Calculated properties

Task: estimate the HSE06 result for rhombohedral Ti2PtNiGe2 (#160).
Answer: enthalpy of formation -0.88 eV/atom

Q: What does PBEsol give for orthorhombic TiGeSi (#44)?
A: The enthalpy of formation is -0.41 eV/atom.

Q: What does r2SCAN+D3(BJ)+SOC give for tetragonal AlYSn2 (#139)?
A: The enthalpy of formation is -0.40 eV/atom.

Task: estimate the r2SCAN+rVV10 result for monoclinic Ba2LiMgAu4Zn4 (#12).
Answer: enthalpy of formation -0.52 eV/atom

Q: What does PBEsol give for tetragonal ordered Hf0.5Ti0.5Ga (#123)?
A: The enthalpy of formation is -0.48 eV/atom.

Task: estimate the PET-OMat-S (machine-learned potential) result for AlGa3Sb4 (P-43m).
Answer: enthalpy of formation -0.14 eV/atom

Task: estimate the PET-OMAD-S (machine-learned potential) result for orthorhombic La3YS4 (#65).
Answer: enthalpy of formation -2.07 eV/atom

Task: estimate the r²SCAN result for cubic CrAu3 (#221).
Answer: enthalpy of formation -0.06 eV/atom

Q: What does r²SCAN give for trigonal YHfAu2Ge2 (#164) (remark: doubtful: it relaxed to a cell whose proportions differ from the given one's by over 8%)?
A: The enthalpy of formation is -0.64 eV/atom.

Task: estimate the mBEEF result for Al6TeO12 (R-3) (remark: doubtful: it includes the strain energy of another functional's geometry).
Answer: enthalpy of formation -2.77 eV/atom

Q: What does HSE06 give for orthorhombic BaMnSnSb (#63)?
A: The enthalpy of formation is -0.57 eV/atom.

Task: estimate the LDA result for tetragonal Y3PdAg2 (#123) (remark: doubtful: it includes the strain energy of another functional's geometry).
Answer: enthalpy of formation -0.51 eV/atom

Task: estimate the BEEF-vdW result for orthorhombic W3TiRh2 (#42).
Answer: enthalpy of formation 0.04 eV/atom

Task: estimate the optB88-vdW result for Ti3MoC2N2 (Cmmm) (remark: doubtful: it includes the strain energy of another functional's geometry).
Answer: enthalpy of formation -1.23 eV/atom

Task: estimate the PBEsol result for tetragonal K2CaCdP2 (#115).
Answer: enthalpy of formation -0.63 eV/atom

Q: What does vdW-DF3-opt2 give for trigonal PtZrSe3Te (#156)?
A: The enthalpy of formation is -0.75 eV/atom.